DFT results

| formula | symmetry | system | theory | remark | typical nearest-neighbor distance d(Cl–Cl) [Å] | typical nearest-neighbor distance from Cl to Co [Å] | typical nearest-neighbor distance from Cl to Si [Å] | typical nearest-neighbor distance d(Co–Co) [Å] | typical nearest-neighbor distance from Co to Si [Å] | typical nearest-neighbor distance d(Si–Si) [Å] |
|---|---|---|---|---|---|---|---|---|---|---|
| CoSi<sub>2</sub> | Fm-3m, cubic | random substitution of cobalt by chlorine, 17% of Co sites, equivalent to 5.8 per 100 total lattice sites | PBEsol | many defects may have changed form on relaxing; not fully relaxed | 4.00 | 3.25 | 2.21 | 3.74 | 2.23 | 2.50 |